Crystal & Symmetry & Functional & Remark & Energy of mixing from Sr2AsH and Ca2AsH in the P4/mmm structure [meV/atom] \\
\hline
SrCaAsH & No. 47 & GGA-PBE & doubtful: it includes the strain energy of another functional's geometry & 22.61 \\